Computed values

interstitial O at the coincidence interface of Al-terminated θ-CuAl2(001) with O-terminated α-quartz SiO2(0001) (one solute atom per 1.08 nm², matched at 3:5 surface cells, rotated by 15°, SiO2 strained by 3.5% and -0.4%) was studied in r²SCAN (remark: not checked against measurements; an idealized interface, with no sites tried inside the SiO2; the partner has distorted; the conductor would break within itself first; the fracture surfaces are metastable; the bare oxygen-rich face may have a lower form), where its free-surface segregation energy (interstitial, bulk CuAl2 reference, solute on the CuAl2 fracture face, negative = binding) equals -0.70 eV.